First-principles data

D019 WIr3 in P63/mmc, (0001) surface, 8.8 Å film | MACE-MPA-0 (machine-learned potential) | surface energy: 2.50 J/m2
NaTl-type LiZn in Fd-3m, (111) surface, 14.0 Å film | DFT (r2SCAN) (remark: doubtful) | density of states within about 0.2 eV of the Fermi level: 0.328 states/eV per atom
lutetium in #194, (11-20) surface plane, 10.5 Å thick layer | DFT-PBE | mean distance to the nearest neighbour: 3.340 Å | distance between the film's outermost nuclei: 8.605 Å | shortest distance between two atoms: 3.337 Å
CoNiSi4 in #123, (101) surface plane, 9.2 Å thick layer | DFT-PBE | work function: 4.94 eV
AsClLuTl in #160, 2D sheet, 2 layers thick | PBE+D3(BJ) (remark: doubtful) | electron affinity: 3.98 eV
ordered Al2Zr0.5Ti0.5O5 in #38 | AM05+U (remark: doubtful: it includes the strain energy of another functional's geometry) | energy of mixing from Al2TiO5 and Al2ZrO5 in the Cmcm structure: 2.650 meV/atom
LaInO3 in R-3c | DFT-PBEsol | calculated band gap: 2.95 eV
marcasite FeS2 in Pnnm, Cl substituting for S, 1 in 16 | vdW-DF | net spin moment of the cell: 1 μB | largest spin moment on one atom: 0.296 μB